First-principles data

1. monoclinic SnCdAg2TeS2Se (Cm, no. 8): GGA-PBEsol mixing energy relative to Ag2CdSnS3Se and Ag2CdSnTe3Se in the Cm structure 13.86 meV atom⁻¹